crystal & space group & theory & Cr-site bond length averaged over the 9 nearest neighbours [angstrom] \\
\hline
Cr2Al9 & P21/c & r²SCAN & 2.637 \\
cobalt chromium rhodium selenide CoCrRhSe₄ & Cm, monoclinic & r²SCAN & 2.761 \\